First-principles data

At the r2SCAN+rVV10 on r2SCAN geometries level, cleavage fracture on a (111) plane decorated with Sb_Cu substitutional defects in Cu (space group Fm-3m) (4.52 Sb per nm² or 1 per 4 primitive cells of the plane, neutral cell, cut between atomic planes 2.06 Å apart) (remark: not checked against measurements) shows a change in the rigid work of separation per Sb atom (from the pure crystal's) of -1.56 eV, a peak traction (in rigid separation, estimated at r2SCAN's peak opening) of 16.8 GPa and a relative change in the peak traction (from the pure crystal's, estimated at r2SCAN's peak opening) of -30.3 %.